First-principles data

bare Ru(0001) vs. a-HfO$_2$ (6.7 OH/nm²), initial uptake of tetrakis(dimethylamido)hafnium after the inhibitor acetylacetone (enol) (100 Pa; a layer with a one-molecule gap in each cell wherever it stays), precursor at 10 Pa by transition-state theory on optB88-vdW//r2SCAN+rVV10 (no better than guessing on published processes) (remark: r2SCAN+rVV10 missed its lab check on sticking probabilities; first steps on ideal surfaces, not a film's selectivity; one patch of a glass that a learned potential made; the limits are for a further step that takes 1 s or no time; this approach missed its lab check on selectivity; uptake on HfO2 is rough; uptake on Ru(0001) may be too high) → lower bound on log10(r$_{uptake}$ on Ru(0001) / r$_{uptake}$ on HfO$_2$) at 150 °C 4.7, lower bound on log10(r$_{uptake}$ on Ru(0001) / r$_{uptake}$ on HfO$_2$) at 250 °C 4.5, lower bound on log10(r$_{uptake}$ on Ru(0001) / r$_{uptake}$ on HfO$_2$) at 350 °C 3.7, upper bound on log10 of the uptake-rate ratio, Ru(0001) to HfO$_2$, at 150 °C 15.4, upper bound on log10 of the uptake-rate ratio, Ru(0001) to HfO$_2$, at 250 °C 13.1, upper bound on log10 of the uptake-rate ratio, Ru(0001) to HfO$_2$, at 350 °C 11.0